Calculated properties

Q: What does r2SCAN meta-GGA give for C at the O position neighboring Si at the Hf position in baddeleyite-type HfO₂ (charge +2, on the O site with 3 Hf at 2.04 to 2.14 Å, atom: Hf with 6 O at 2.04 to 2.27 Å and 1 C at 2.41 Å, 2.2 Å from the defect)?
A: The QTAIM atomic charge of Hf in the ground state is 2.55 e and the Δq_Bader(Hf) relative to the pristine bulk is -0.10 e.